Computed values

When a native N interstitial in c-BN (charge +1, spin 1, about D2d symmetry, nucleus: B with 4 N at 1.54 to 1.57 Å, 3.6 Å from the atom with the most spin, mean of 8 alike) is calculated with PBEsol on HSE06 geometries, the a_iso(¹¹B) is 3.28 MHz, the ¹¹B anisotropic hyperfine constant b (A∥ = a + 2b) is 0.82 MHz, the ¹¹B quadrupolar coupling constant CQ is -0.20 MHz and the integrated spin magnetization in the atom's Voronoi volume is 0.010 electrons.